{"compound": "AlN", "system": "point defect Pd_{Al}, charge +1, spin 1, about C3v symmetry, nucleus: Al with 4 N at 1.87 to 1.93 Å, 3.19 Å from the atom with the most spin, mean of 3 alike", "method": "HSE06 hybrid DFT", "e²qQ/h of ²⁷Al [MHz]": 4.27, "nuclear quadrupole coupling asymmetry η": 0.76, "Voronoi spin population of the atom [electrons]": 0.003, "spin-up minus spin-down s occupation in the atom's PAW sphere [electrons]": 0.001, "Np↑ − Np↓ in the atom's PAW sphere [electrons]": 0.002}